Computed values

Within PBEsol, a neutral Al antisite on the Ga site (site 2 of 2) in triclinic InGaAlAs3 (P1, #1) (24-atom supercell) is found to have a mean outward displacement of first-shell atoms from the defect site of -0.001 Å and a largest displacement magnitude among host-lattice atoms of 0.006 Å.
Within r2SCAN, a neutral missing Au atom in hexagonal CaAuAs (P6_3/mmc, #194) (24-atom supercell) is found to have a mean outward displacement of first-shell atoms from the defect site of -0.120 Å and a largest displacement magnitude among host-lattice atoms of 0.120 Å.
Within LDA, a neutral missing N atom (next to 1 Ge and 2 Si) in rhombohedral ordered Ge1.5Si1.5N4 (R3, #146) (28-atom supercell) is found to have a mean outward displacement of first-shell atoms from the defect site of -0.059 Å and a largest displacement magnitude among host-lattice atoms of 0.310 Å.
Within PBE, a neutral missing O atom (next to 1 Si and 2 Sn) in orthorhombic ordered Sn0.5Ge0.25Si0.25O2 (Cmmm, #65) (24-atom supercell) is found to have a mean outward displacement of first-shell atoms from the defect site of -0.092 Å and a largest displacement magnitude among host-lattice atoms of 0.225 Å.
A neutral Sn vacancy (site 1 of 2) in Sn3GeO8 (Cmmm) (24-atom cell) was studied in PBE, where its mean outward displacement of first-shell atoms from the defect site equals 0.077 Å and its largest displacement magnitude among host-lattice atoms equals 0.118 Å.
A neutral missing Ba atom in tetragonal Ba2CaMoO6 (I4/m, #87) (30-atom supercell) was studied in r2SCAN, where its mean outward displacement of first-shell atoms from the defect site equals 0.100 Å and its largest displacement magnitude among host-lattice atoms equals 0.321 Å.
A neutral missing Si atom in orthorhombic ordered Si0.5Ge0.5 (Pmma, #51) (+3% biaxial strain in the (010) plane (cubic {110}), 32-atom supercell) was studied in PBEsol, where its mean outward displacement of first-shell atoms from the defect site equals -0.093 Å and its largest displacement magnitude among host-lattice atoms equals 0.328 Å.
A neutral Ge vacancy (site 2 of 2) in ScGe2SbTe5 (P3m1) (36-atom cell) was studied in rev-vdW-DF2, where its mean outward displacement of first-shell atoms from the defect site equals -0.001 Å and its largest displacement magnitude among host-lattice atoms equals 0.461 Å.
A neutral Hf vacancy in HfTaAlC (P-3m1) (32-atom cell) was studied in PBE, where its mean outward displacement of first-shell atoms from the defect site equals 0.081 Å and its largest displacement magnitude among host-lattice atoms equals 0.088 Å.
A neutral missing Mo atom in orthorhombic MoS3 (Imma, #74) (32-atom supercell) was studied in PBEsol, where its mean outward displacement of first-shell atoms from the defect site equals 0.088 Å and its largest displacement magnitude among host-lattice atoms equals 0.335 Å.
A neutral As antisite on the Sb site in rhombohedral ordered AlAs0.5Sb0.5 (R3m, #160) (28-atom supercell) was studied in PBE, where its mean outward displacement of first-shell atoms from the defect site equals -0.146 Å and its largest displacement magnitude among host-lattice atoms equals 0.148 Å.
Within PBEsol, a neutral Se antisite on the Pb site (site 3 of 3) in triclinic PbSnSe2 (P1, #1) (24-atom supercell) is found to have a mean outward displacement of first-shell atoms from the defect site of -0.044 Å and a largest displacement magnitude among host-lattice atoms of 0.235 Å.
A neutral Al antisite on the Cu site in monoclinic AlCu (C2/m, #12) (36-atom supercell) was studied in PBE, where its mean outward displacement of first-shell atoms from the defect site equals 0.019 Å and its largest displacement magnitude among host-lattice atoms equals 0.070 Å.
Within PBE, a neutral C antisite on the Ge site in trigonal Pb3SiGe2C6 (P31m, #157) (36-atom supercell) is found to have a mean outward displacement of first-shell atoms from the defect site of -0.332 Å and a largest displacement magnitude among host-lattice atoms of 0.378 Å.
Within PBEsol, a neutral missing vanadium atom in monoclinic CoV2O6 (C2/m, #12) (27-atom supercell) is found to have a mean outward displacement of first-shell atoms from the defect site of 0.227 Å and a largest displacement magnitude among host-lattice atoms of 0.609 Å.
Within PBEsol, a neutral Si-on-Ge antisite in GeSiN2O (Cm) (30-atom cell) is found to have a mean outward displacement of first-shell atoms from the defect site of -0.098 Å and a largest displacement magnitude among host-lattice atoms of 0.180 Å.
Within PBE, a neutral missing Sb atom (8-fold site) in trigonal CdZrSb2 (P3m1, #156) (36-atom supercell) is found to have a mean outward displacement of first-shell atoms from the defect site of -0.282 Å and a largest displacement magnitude among host-lattice atoms of 0.811 Å.
A neutral missing S atom in B1 MgS (32-atom supercell) was studied in r2SCAN, where its mean outward displacement of first-shell atoms from the defect site equals -0.066 Å and its largest displacement magnitude among host-lattice atoms equals 0.066 Å.
A neutral N vacancy (site 2 of 8) in SnGe3Si2N8 (Pm) (28-atom cell) was studied in PBE, where its mean outward displacement of first-shell atoms from the defect site equals -0.140 Å and its largest displacement magnitude among host-lattice atoms equals 0.461 Å.
A neutral missing Mg atom (next to 8 Mg and 4 Sn) in hexagonal Mg2Sn (P-62m, #189) (36-atom supercell) was studied in LDA, where its mean outward displacement of first-shell atoms from the defect site equals -0.052 Å and its largest displacement magnitude among host-lattice atoms equals 0.203 Å.
Within PBE, a neutral missing Zn atom (next to 3 S and 1 Se) in trigonal ordered Mg0.5Zn0.5S0.5Se0.5 (P3m1, #156) (48-atom supercell) is found to have a mean outward displacement of first-shell atoms from the defect site of 0.013 Å and a largest displacement magnitude among host-lattice atoms of 0.286 Å.
Within PBE, a neutral Fe antisite on the Nb site in orthorhombic FeNbO4 (Cmmm, #65) (36-atom supercell) is found to have a mean outward displacement of first-shell atoms from the defect site of 0.055 Å and a largest displacement magnitude among host-lattice atoms of 0.150 Å.
Within PBE, a neutral In antisite on the Cu site in delafossite CuInO2 (28-atom supercell) is found to have a mean outward displacement of first-shell atoms from the defect site of 0.124 Å and a largest displacement magnitude among host-lattice atoms of 0.195 Å.
A neutral missing C atom (site 3 of 3) in hexagonal TaC (P6_3mc, #186) (36-atom supercell) was studied in PBE, where its mean outward displacement of first-shell atoms from the defect site equals -0.206 Å and its largest displacement magnitude among host-lattice atoms equals 0.208 Å.
A neutral missing C atom (site 2 of 6) in trigonal MoSi2C3 (P3m1, #156) (48-atom supercell) was studied in PBE, where its mean outward displacement of first-shell atoms from the defect site equals 0.080 Å and its largest displacement magnitude among host-lattice atoms equals 0.124 Å.
A neutral missing N atom (next to 3 Ge and 1 Si) in cubic ordered Ge2.5Si0.5N4 (F-43m, #216) (28-atom supercell) was studied in PBEsol, where its mean outward displacement of first-shell atoms from the defect site equals 0.019 Å and its largest displacement magnitude among host-lattice atoms equals 0.072 Å.
A neutral missing O atom (site 2 of 4) in orthorhombic ZrSiO4 (Imm2, #44) (36-atom supercell) was studied in PBEsol, where its mean outward displacement of first-shell atoms from the defect site equals -0.339 Å and its largest displacement magnitude among host-lattice atoms equals 0.343 Å.
A neutral Al antisite on the As site (site 3 of 4) in rhombohedral Ga5AlAs6 (R3, #146) (48-atom supercell) was studied in PBE, where its mean outward displacement of first-shell atoms from the defect site equals 0.019 Å and its largest displacement magnitude among host-lattice atoms equals 0.082 Å.
A neutral missing Ag atom in tetragonal BaAg2O2 (I4_1/amd, #141) (30-atom supercell) was studied in r2SCAN, where its mean outward displacement of first-shell atoms from the defect site equals 0.220 Å and its largest displacement magnitude among host-lattice atoms equals 0.247 Å.
Within PBE, a neutral Al antisite on the W site in tetragonal WMoCuAl5 (P4/mmm, #123) (32-atom supercell) is found to have a mean outward displacement of first-shell atoms from the defect site of 0.012 Å and a largest displacement magnitude among host-lattice atoms of 0.076 Å.
Within PBE, a neutral Os antisite on the Si site in B20 OsSi (32-atom supercell) is found to have a mean outward displacement of first-shell atoms from the defect site of 0.081 Å and a largest displacement magnitude among host-lattice atoms of 0.352 Å.
Within PBEsol, a neutral missing Zr atom in tetragonal ZrVAl6 (P4/mmm, #123) (32-atom supercell) is found to have a mean outward displacement of first-shell atoms from the defect site of -0.070 Å and a largest displacement magnitude among host-lattice atoms of 0.102 Å.